Simulation summary

HSE06 run on Cd2S3TeZn2 (space group Pm), V_S (q = 0) center (site 1 of 3), 32-atom cell, μi = μi(pure element) (remark: doubtful: it includes the strain energy of another functional's geometry) finished: formation energy = 3.4 eV
optB88-vdW run on Nb2PtS4Se2 (space group C2/m), V_Nb (q = 0) center, 27-atom cell, μi = μi(pure element) (remark: doubtful: it includes the strain energy of another functional's geometry) finished: formation energy = 6.2 eV
WC run on Ca3La5 (space group P4/mmm), V_Ca (q = 0) center (next to 12 Ca), 32-site supercell, μ_La at the La-rich limit (remark: doubtful: it includes the strain energy of another functional's geometry) finished: formation energy = 1.9 eV
PBEsol run on AsBiCa2 (space group P4/mmm), V_Bi (q = 0) center, 32-atom cell, μi = μi(pure element) finished: formation energy = 1.3 eV
PBEsol run on CeNiSb2 (space group P4/nmm), neutral Ni vacancy, 32-atom cell, from the pure elements finished: formation energy = 0.3 eV
r2SCAN run on magnesium hafnate (space group R-3), Xe_i (q = 0) center, 70-atom cell, μi = μi(pure element) finished: formation energy = 10.7 eV
HSE06 run on SiTaTi (space group P31m), Ta_Ti (q = 0) center, 27-atom cell, μi = μi(pure element) (remark: doubtful: it includes the strain energy of another functional's geometry) finished: formation energy = 0.8 eV
r2SCAN+D3(BJ) run on MgIrRhAl (space group F-43m), neutral Al vacancy, 32-atom cell, from the pure elements finished: formation energy = 5.7 eV
r2SCAN run on uranium borocarbide (space group Cmcm), V_B (q = 0) center, 24-atom cell, μi = μi(pure element) finished: formation energy = 2.9 eV
r2SCAN+SOC run on Ga4AsSb3 (space group P-4m2), neutral Sb vacancy (site 1 of 2), 32-atom cell, from the pure elements (remark: doubtful: it includes the strain energy of another functional's geometry) finished: formation energy = 3.2 eV
r2SCAN run on Ni6TiZn (space group P4/mmm), V_Ti (q = 0) center, 32-atom cell, μi = μi(pure element) finished: formation energy = 3.8 eV
r2SCAN-L run on PPt5Sc (space group P4/mmm), V_P (q = 0) center, 28-atom cell, μi = μi(pure element) (remark: doubtful: it includes the strain energy of another functional's geometry) finished: formation energy = 2.2 eV
HSE06 run on Ga3In3O12W (space group R3), Ga_In (q = 0) center, 38-atom cell, μi = μi(pure element) finished: formation energy = -0.3 eV
vdW-DF-cx run on ScSiZr (space group P4/nmm), V_Si (q = 0) center, 24-atom cell, μi = μi(pure element) (remark: doubtful: it includes the strain energy of another functional's geometry) finished: formation energy = 3.3 eV
LDA run on Ge7C (space group Imm2), neutral Ge vacancy (site 5 of 7), 32-atom cell, C-rich (remark: doubtful: it includes the strain energy of another functional's geometry) finished: formation energy = 2.8 eV
HSE06 run on BPPt6Sr2 (space group R-3m), V_Sr (q = 0) center, 30-atom cell, μi = μi(pure element) (remark: doubtful: it includes the strain energy of another functional's geometry) finished: formation energy = 4.0 eV
r2SCAN run on Cu2LaNi3 (space group P6/mmm), V_Cu (q = 0) center, 36-atom cell, μi = μi(pure element) finished: formation energy = 0.8 eV
PBEsol run on Ba2Mg2Ga (space group C2/c), neutral Ga-on-Mg antisite, 40-atom cell, from the pure elements (remark: doubtful: it relaxed to a cell whose proportions differ from the given one's by over 8%) finished: formation energy = -0.6 eV
LDA run on Au5Ta (space group Amm2), V_Au (q = 0) center (site 3 of 5), 36-site supercell, μ_Ta at the Ta-rich limit (remark: doubtful: it includes the strain energy of another functional's geometry) finished: formation energy = 1.4 eV
MACE-MPA-0 (machine-learned potential) run on CoMnP6 (space group C2/m), Co_Mn (q = 0) center, 32-atom cell, μi = μi(pure element) finished: formation energy = -0.6 eV
r2SCAN run on GeIrSr2 (space group Amm2), Ir_i (q = 0) center, 32-atom cell, μi = μi(pure element) (remark: doubtful: it includes the strain energy of another functional's geometry) finished: formation energy = 1.5 eV
r2SCAN+SOC run on Ga9ScY2 (space group P4/mmm), V_Ga (q = 0) center (site 3 of 4), 48-atom cell, μi = μi(pure element) (remark: doubtful: it includes the strain energy of another functional's geometry) finished: formation energy = 0.7 eV
LAK run on MoRuVW (space group F-43m), Mo_W (q = 0) center, 32-atom cell, μi = μi(pure element) (remark: doubtful: it includes the strain energy of another functional's geometry) finished: formation energy = 0.0 eV
PBEsol run on Hf6NiTe2 (space group P31m), Ni_Hf (q = 0) center (14-fold site), 27-atom cell, μi = μi(pure element) finished: formation energy = 0.9 eV
PBEsol run on Ag8Cu (space group P-3m1), neutral Cu-on-Ag antisite (site 4 of 4), 36-atom cell, Ag-rich finished: formation energy = 0.0 eV
r2SCAN run on F2O6P2Zr, V_O (q = 0) center in a sheet, 33-atom cell, μi = μi(pure element) finished: formation energy = 4.7 eV
r2SCAN run on F6HgRh (space group R-3), Rh_i (q = 0) center, 32-atom cell, μi = μi(pure element) finished: formation energy = -1.2 eV
OFR2 run on SrZrPd2 (space group P4/mmm), neutral Pd vacancy, 32-atom cell, from the pure elements (remark: doubtful: it includes the strain energy of another functional's geometry) finished: formation energy = 2.0 eV
r2SCAN+SOC run on AuIn4Ni (space group P4/mmm), In_Au (q = 0) center, 24-atom cell, μi = μi(pure element) finished: formation energy = 1.2 eV
PBEsol run on La2Co3PtAs4 (space group P-4m2), neutral Co vacancy (4-fold site), 30-atom cell, from the pure elements finished: formation energy = 0.1 eV
HSE06 run on Nb5WC3 (space group P3m1), neutral C interstitial, 36-atom cell, from the pure elements (remark: doubtful: it includes the strain energy of another functional's geometry) finished: formation energy = -1.0 eV
HSE06 run on Sn3Si4C3 (space group P1), neutral C vacancy (site 3 of 3), 30-atom cell, from the pure elements (remark: doubtful: it includes the strain energy of another functional's geometry) finished: formation energy = -2.3 eV